DFT results

Crystal & Space group & Case & Theory & Remark & Energy of formation [eV] \\
\hline
monoclinic Ta$_{5}$TiC$_{5}$Si & Cm, no. 8 & $\mathrm{H_{i}}^{×}$, supercell size: 36 atoms, reference: pure elements & r2SCAN+SOC & doubtful: it includes the strain energy of another functional's geometry & 0.4 \\